{"formula": "tetragonal Pd5AuBi", "sg": "P4/mmm, no. 123", "xc": "r2SCAN", "formation energy [eV per atom]": -0.13}
{"formula": "orthorhombic TaW5Cr", "sg": "Fmm2, no. 42", "xc": "GAM", "formation energy [eV per atom]": 0.06}
{"formula": "tetragonal zirconium tritelluride", "sg": "P4/mmm, no. 123", "xc": "LDA", "formation energy [eV per atom]": -0.15}
{"formula": "monoclinic Sn6AlGa2N3", "sg": "C2/m, no. 12", "xc": "r2SCAN", "formation energy [eV per atom]": 0.45}
{"formula": "cubic VSi", "sg": "P213, no. 198", "xc": "BEEF-vdW", "formation energy [eV per atom]": -0.44}
{"formula": "rhombohedral NiInSn", "sg": "R3m, no. 160", "xc": "PBEsol", "formation energy [eV per atom]": 0.04}
{"formula": "rhombohedral Ti2Co3Ag2", "sg": "R3m, no. 160", "xc": "MACE-MPA-0 (machine-learned potential)", "formation energy [eV per atom]": 0.17}
{"formula": "tetragonal Fe3Ir4", "sg": "I4/mmm, no. 139", "xc": "SOGGA", "remark": "doubtful: it includes the strain energy of another functional's geometry", "formation energy [eV per atom]": 0.01}
{"formula": "trigonal ScInPbCl6", "sg": "P312, no. 149", "xc": "HSE06", "formation energy [eV per atom]": -1.63}
{"formula": "tetragonal Ta3Mo4", "sg": "I4mm, no. 107", "xc": "LDA", "remark": "doubtful: it includes the strain energy of another functional's geometry", "formation energy [eV per atom]": -0.13}
{"formula": "tetragonal Pd5CuP", "sg": "P4/mmm, no. 123", "xc": "rSCAN", "remark": "doubtful: it includes the strain energy of another functional's geometry", "formation energy [eV per atom]": -0.33}
{"formula": "tetragonal strontium hexafluoroaurate", "sg": "P-4m2, no. 115", "xc": "r²SCAN+D3(BJ)", "formation energy [eV per atom]": -1.66}